Simulation summary

[PBEsol on HSE06 geometries] beta-gallium oxide, pair made of zinc incorporated on the gallium sublattice and hydrogen in an interstitial position (Zn_Ga–Hᵢ), charge +1, spin 1/2, on the Ga site with 4 O at a mean 1.84 Å, about C1 symmetry, nucleus: O with 3 Ga at 1.86 to 2.01 Å, 2.43 Å from the atom with the most spin: ¹⁷O isotropic hyperfine coupling constant = -31.5 MHz, electron–nuclear dipolar coupling constant T for ¹⁷O (A∥ = A_iso + 2T) = -37.5 MHz, oxygen-17 quadrupole coupling constant (QCC) = 1.50 MHz, N↑ − N↓ in the atom's Voronoi cell = 0.236 electrons
[DD-PBE0 on HSE06 geometries] wurtzite ZnO (space group P63mc), Cu on Zn's site next to Mg on Zn's site, charge +1, spin 1, about C1 symmetry, nucleus: O with 1 Cu at 1.89 Å and 3 Zn at 1.99 to 2.04 Å, 1.89 Å from the atom with the most spin: ¹⁷O isotropic hyperfine coupling constant = -10.7 MHz, electron–nuclear dipolar coupling constant T for ¹⁷O (A∥ = A_iso + 2T) = -8.76 MHz, oxygen-17 quadrupole coupling constant (QCC) = -1.94 MHz, N↑ − N↓ in the atom's Voronoi cell = 0.156 electrons
[r2SCAN on HSE06 geometries] m-hafnium oxide, pair made of tin incorporated on the hafnium sublattice and titanium incorporated on the hafnium sublattice (Sn_Hf–Ti_Hf), charge +1, spin 1/2, about C1 symmetry, nucleus: O with 1 Ti at 2.06 Å, 1 Hf at 2.23 Å and 1 Sn at 2.27 Å, with the most spin (remark: in a test radical the isotropic part was over 25% off the all-electron value): ¹⁷O isotropic hyperfine coupling constant = -84.4 MHz, electron–nuclear dipolar coupling constant T for ¹⁷O (A∥ = A_iso + 2T) = -106 MHz
[DD-PBE0 on HSE06 geometries] monoclinic zirconia (space group P2₁/c), vanadium incorporated on the zirconium sublattice, charge 0, spin 1/2, about C1 symmetry, nucleus: O with 3 Zr at 2.14 to 2.34 Å and 1 V at 2.23 Å, 2.23 Å from the atom with the most spin: ¹⁷O isotropic hyperfine coupling constant = 2.59 MHz, electron–nuclear dipolar coupling constant T for ¹⁷O (A∥ = A_iso + 2T) = -1.89 MHz, oxygen-17 quadrupole coupling constant (QCC) = -1.60 MHz, N↑ − N↓ in the atom's Voronoi cell = 0.004 electrons
[r2SCAN on HSE06 geometries] corundum (alumina), pair made of lanthanum incorporated on the aluminum sublattice and hydrogen in an interstitial position (La_Al–Hᵢ), charge 0, spin 1/2, about C1 symmetry, nucleus: O with 4 Al at 1.88 to 2.02 Å and 1 H at 2.00 Å, 2.0 Å from the atom with the most spin (remark: this charge is never the stable one; in a test radical the isotropic part was over 25% off the all-electron value): ¹⁷O isotropic hyperfine coupling constant = -48.7 MHz, electron–nuclear dipolar coupling constant T for ¹⁷O (A∥ = A_iso + 2T) = -10.5 MHz
[r2SCAN on HSE06 geometries] alpha-quartz silica, pair made of hafnium incorporated on the silicon sublattice and sodium in an interstitial position (Hf_Si–Naᵢ), charge 0, spin 1/2, about C1 symmetry, nucleus: O with 1 Si at 1.58 Å, 1 Hf at 2.01 Å and 1 Na at 2.12 Å, 2.01 Å from the atom with the most spin (remark: this charge is never the stable one; in a test radical the isotropic part was over 25% off the all-electron value): ¹⁷O isotropic hyperfine coupling constant = -44.5 MHz, electron–nuclear dipolar coupling constant T for ¹⁷O (A∥ = A_iso + 2T) = -2.67 MHz
[DD-PBE0 on HSE06 geometries] B1 magnesium oxide, pair made of scandium incorporated on the magnesium sublattice and scandium incorporated on the magnesium sublattice (Sc_Mg–Sc_Mg), charge +1, spin 1/2, about D2h symmetry, nucleus: O with 6 Mg at 2.09 to 2.10 Å, 4.71 Å from the atom with the most spin, mean of 2 alike: ¹⁷O isotropic hyperfine coupling constant = -1.93 MHz, electron–nuclear dipolar coupling constant T for ¹⁷O (A∥ = A_iso + 2T) = -0.27 MHz, oxygen-17 quadrupole coupling constant (QCC) = 0.31 MHz, N↑ − N↓ in the atom's Voronoi cell = 0.002 electrons
[r2SCAN on HSE06 geometries] hafnon (hafnium silicate), pair made of nitrogen incorporated on the oxygen sublattice and nitrogen incorporated on the oxygen sublattice (N_O–N_O), charge +1, spin 1/2, about C1 symmetry, nucleus: O with 1 Si at 1.62 Å and 2 Hf at 2.07 to 2.40 Å, 2.62 Å from the atom with the most spin (remark: a lower, rearranged state exists; in a test radical the isotropic part was over 25% off the all-electron value): ¹⁷O isotropic hyperfine coupling constant = -1.69 MHz, electron–nuclear dipolar coupling constant T for ¹⁷O (A∥ = A_iso + 2T) = -5.50 MHz
[HSE06] HZO (HfZrO₄) (space group Pc), pair made of aluminum incorporated on the hafnium sublattice and titanium incorporated on the hafnium sublattice (Al_Hf–Ti_Hf), polar orthorhombic phase, Hf and Zr in alternate (001) planes, charge -2, spin 1/2, about C1 symmetry, nucleus: O with 1 Hf at 2.00 Å, 1 Zr at 2.10 Å and 1 Ti at 2.13 Å, 2.13 Å from the atom with the most spin: ¹⁷O isotropic hyperfine coupling constant = 1.27 MHz, electron–nuclear dipolar coupling constant T for ¹⁷O (A∥ = A_iso + 2T) = -2.04 MHz, oxygen-17 quadrupole coupling constant (QCC) = 1.75 MHz, quadrupole asymmetry parameter = 0.56, N↑ − N↓ in the atom's Voronoi cell = 0.019 electrons, integrated p spin density inside the atomic PAW sphere = 0.003 electrons
[PBEsol on HSE06 geometries] rutile (titanium dioxide), vanadium incorporated on the titanium sublattice, charge -1, spin 1, about D2h symmetry, nucleus: O with 2 Ti at 1.89 to 1.92 Å and 1 V at 2.01 Å, 2.01 Å from the atom with the most spin, mean of 4 alike: ¹⁷O isotropic hyperfine coupling constant = 3.42 MHz, electron–nuclear dipolar coupling constant T for ¹⁷O (A∥ = A_iso + 2T) = -1.29 MHz, oxygen-17 quadrupole coupling constant (QCC) = 1.09 MHz, N↑ − N↓ in the atom's Voronoi cell = 0.015 electrons
[DD-PBE0 on HSE06 geometries] tetragonal SrTiO3 (space group I4/mcm), Cd on Ti's site, charge -1, spin 1/2, about C1 symmetry, nucleus: O with 2 Ti at 2.02 to 2.09 Å, 1 O at 2.24 Å and 2 Sr at 2.64 to 2.80 Å, with the most spin (remark: this charge is never the stable one; some of the distortion may be the host's own): ¹⁷O isotropic hyperfine coupling constant = -50.0 MHz, electron–nuclear dipolar coupling constant T for ¹⁷O (A∥ = A_iso + 2T) = -75.5 MHz, oxygen-17 quadrupole coupling constant (QCC) = -7.48 MHz, N↑ − N↓ in the atom's Voronoi cell = 0.479 electrons
[HSE06] hexagonal lanthanum oxide, pair made of aluminum incorporated on the lanthanum sublattice and strontium incorporated on the lanthanum sublattice (Al_La–Sr_La), charge 0, spin 1/2, about C1 symmetry, nucleus: O with 1 Al at 1.79 Å and 3 La at 2.49 to 3.24 Å, 2.74 Å from the atom with the most spin (remark: a lower, rearranged state exists): ¹⁷O isotropic hyperfine coupling constant = -17.8 MHz, electron–nuclear dipolar coupling constant T for ¹⁷O (A∥ = A_iso + 2T) = -18.8 MHz, oxygen-17 quadrupole coupling constant (QCC) = 2.09 MHz, quadrupole asymmetry parameter = 0.46, N↑ − N↓ in the atom's Voronoi cell = 0.111 electrons, atomic s spin population ρ_s (PAW sphere) = 0.003 electrons
[PBEsol on HSE06 geometries] cubic Y2O3 (space group Ia-3), Hf on Y's site next to a vacancy of O, charge 0, spin 1/2, on the Y site with 6 O at a mean 2.28 Å, about C1 symmetry, nucleus: O with 4 Y at 2.23 to 2.26 Å, 2.24 Å from the atom with the most spin: ¹⁷O isotropic hyperfine coupling constant = -4.32 MHz, electron–nuclear dipolar coupling constant T for ¹⁷O (A∥ = A_iso + 2T) = -1.82 MHz, oxygen-17 quadrupole coupling constant (QCC) = -0.70 MHz, N↑ − N↓ in the atom's Voronoi cell = 0.049 electrons